Computed values

hydrogen diffusion in the Rh lattice was studied in r2SCAN+rVV10 (remark: the same calculation in r2SCAN missed its lab check), where its activation energy for interstitial H migration equals 0.41 eV.
H diffusion along the coincidence interface of Rh(111) with β-Si3N4(0001) (matched at 25:3 surface cells, rotated by 30°, Si3N4 strained by 2% and 2%) was studied in RPBE (remark: the same calculation in r2SCAN missed its lab check; an idealized interface), where its migration activation energy E_m of the H interstitial along [-101] equals 0.77 eV and its migration activation energy E_m of the H interstitial along [1-21] equals 0.77 eV.
Within RPBE, H diffusion along the coincidence interface of Cu(111) with N-terminated wurtzite AlN(000-1) (lattices matched 13:9 by surface cells, in-plane rotation 13.9°, AlN lattice strained to fit by -2.2% and -2.2%) (remark: the same calculation in r2SCAN missed its lab check; an idealized interface; some host atoms leave their sites in the lowest form; the cell's two interfaces act on each other across the thin layer) is found to have a migration activation energy E_m of the H interstitial along [-101] of 0.98 eV and a migration activation energy E_m of the H interstitial along [1-21] of 0.98 eV.
Within r²SCAN, bcc W Σ9 (114)[1-10] symmetric tilt grain boundary, H diffusion (remark: this method missed its lab check) is found to have a migration activation energy E_m of the H interstitial along [1-10] of 0.24 eV and a migration activation energy E_m of the H interstitial along [22-1] of 1.12 eV.
Within RPBE, hydrogen diffusion along the Σ=5 (001) twist boundary of face-centred cubic Cu (remark: the same calculation in r2SCAN missed its lab check) is found to have a migration activation energy E_m of the H interstitial along [310] of 0.22 eV and a migration activation energy E_m of the H interstitial along [-130] of 0.22 eV.
H diffusion in bulk Ir was studied in rev-vdW-DF2 (remark: the same calculation in r2SCAN missed its lab check), where its activation energy for interstitial H migration equals 0.31 eV.